monoclinic Au-Sn-Bi compound Au₄SnBi₅ (C2/m, no. 12) was studied in r²SCAN+rVV10, where its DOS at EF with SOC equals 0.32 per eV per atom.